{"compound": "Ca5TeSe4", "space_group": "Immm", "method": "GGA-PBEsol", "hole mass (harmonic mean over directions) [m_e]": 0.386, "shear modulus (Hill average) [GPa]": 32.34, "Young's modulus (Hill average) [GPa]": 79.55, "Poisson's ratio (Hill average)": 0.230, "longitudinal speed of sound in a polycrystal [km/s]": 4.775}